Within r²SCAN+rVV10, interstitial C in α-As2Te3 [C2/m] is found to have a shortest C–As separation, defect charge +4 of 1.96 Å, a shortest C–As separation, defect charge +2 of 1.93 Å, a shortest C–As separation, defect charge +1 of 1.89 Å and a shortest C–As separation, defect charge 0 of 2.06 Å. Within DD-RSH-CAM, an interstitial C atom (C(i)) in zinc blende indium(III) arsenide (remark: this charge state isn't settled) is found to have a shortest C–As separation, defect charge +1 of 1.89 Å. Within r²SCAN+rVV10, C substituting for Al (C(Al)) in ordered In0.75Al0.25As [P-43m] (ordered phase of the alloy) is found to have a shortest C–As separation, defect charge 0 of 2.12 Å and a Δr(C) from the lattice site, q = 0 of 0.01 Å. C substituting for Ga (C(Ga)) in CuAu-ordered Ga0.5Al0.5As (ordered phase of the alloy) was studied in DD-RSH-CAM, where its shortest C–As separation, defect charge +1 equals 2.09 Å, its Δr(C) from the lattice site, q = +1 equals 0.01 Å, its shortest C–As separation, defect charge 0 equals 2.13 Å, its Δr(C) from the lattice site, q = 0 equals 0.01 Å, its shortest C–As separation, defect charge -1 equals 2.02 Å and its Δr(C) from the lattice site, q = -1 equals 1.21 Å.